Computed values

| formula | symmetry | system | method | remark | result |
|---|---|---|---|---|---|
| ordered Cd0.125Hg0.375Zn0.5Se | R3m | - | DFT-LDA | - | energy of mixing ΔE_mix (reference states: CdZnSe2 and HgZnSe2, both in space group R3m) -1.232 meV per atom |
| InGaN2 | Cm | neutral N vacancy (site 6 of 6), 36-atom cell, from the pure elements | PET-OMat-S+D3(BJ) (machine-learned potential) | - | formation energy E_f 1.66 eV |
| GeSi2 | P-3m1 | neutral Si_Ge center, under +1% of biaxial strain in the (0001) plane ({111} on the underlying cubic axes), 24-atom cell, Si-rich | rSCAN | - | formation energy E_f 0.06 eV |
| diamond cubic silicon | Fd-3m | (1 1 0) surface, 9.6 Å film, hydrogen-capped | DFT-LDA | - | CBM depth below vacuum 3.87 eV |
| ordered MgS0.25Se0.75 | Pm | - | vdW-DF-C09 | - | calculated maximum bandgap in the neighbourhood of the Fermi energy 2.926 eV; calculated highest occupied to lowest unoccupied eigenvalue gap 2.926 eV |
| HfNbTi2O8 | P422 | - | MACE-MPA-0 (machine-learned potential) | - | cell volume per atom 10.5 Å3/atom |
| rocksalt barium telluride | Fm-3m | Sb_Te center, 1 in 16 | r2SCAN meta-GGA | doubtful | maximum spin magnetic moment on a single atom 0.467 Bohr magnetons |
| CoOsSb4 | P2/m | (1 1 0) surface, 8.5 Å film | DFT-LDA | - | calculated energy band gap 0.00 eV |